According to PET-OMAD-S (machine-learned potential), AgZn7 [P-6m2] has a K0 of 103 GPa.
At the HSEsol level, the point defect In_Ge in SnGe2Si3N8 [C2/m] (12.5% In) (remark: doubtful: the moment doesn't fit the electron count, so bands are partly filled on this k-mesh) shows a calculated widest DOS gap near the Fermi level EF of 2.101 eV, a calculated electronic gap between occupied and empty levels of 0.000 eV, a net spin magnetization integrated over the cell of 0.750 Bohr magnetons and a highest spin moment of any atom of 0.117 Bohr magnetons.
According to LDA, the (0001) facet of lonsdaleite (carbon) [P63/mmc] (8.3 Å film, hydrogen-capped) has an electron affinity of 1.0 eV.
At the PBE level, GeSiO4 [I41md] shows a calculated direct gap Eg,dir of 2.683 eV.
According to PET-OMat-S (machine-learned potential), InGa3N2As2 [Pm] has a formation energy of -0.1 eV atom⁻¹.
According to HSE06@PBE, the (100) ferroelectric orthorhombic zirconia surface (5.3 Å film) has an electron affinity of 2.9 eV. Experiment gives ZrO2 (phase not stated) an electron affinity of 2.07 eV.
At the PET-OMAD-S (machine-learned potential) level, the (001) rock-salt zinc oxide surface (13.0 Å film) shows a surface formation energy of 0.7 J m⁻².
At the r2SCAN level, GeSn5N8 [Pm] (remark: doubtful: it includes the strain energy of another functional's geometry) shows a formation energy of 0.2 eV atom⁻¹.
At the HSE06 level, a 2D sheet of Sn5MgO6 shows a calculated band-gap energy of 3.5 eV.
According to LDA, the (100) surface of ZrCuSiAs [P4/nmm] (3.7 Å film) has a D(E) averaged from about 0.2 eV below to about 0.2 eV above EF of 0.578 states/eV per atom.
At the HSE06@PBE level, Sn2CdMgO6 [Pmc21] shows a calculated band-gap energy of 2.8 eV.
At the rev-vdW-DF2 level, AlScN2 [R-3m] shows a calculated direct gap Eg,dir of 2.570 eV.
At the PBE level, a 2D sheet of ReMoSe4 [C2/m] (1 layer) shows a work function φ of 4.3 eV.
According to PBE, the (100) silica surface [P21] (13.1 Å film) has an ionization potential of 6.4 eV. In the lab, SiO2 (amorphous) shows an ionisation energy of 9.4 eV.
At the PBE level, the point defect Se_N (site 2 of 2) in β-silicon nitride (1 in 16) shows a substitution energy of 6.7 eV.
According to PBE+D3(BJ), BiSbS3 [R3m] has a formation energy of -0.4 eV atom⁻¹.